At the AM05 level, trigonal Cd3HgSe2Te2 in P3m1 shows a ΔEf of -0.4 eV per atom.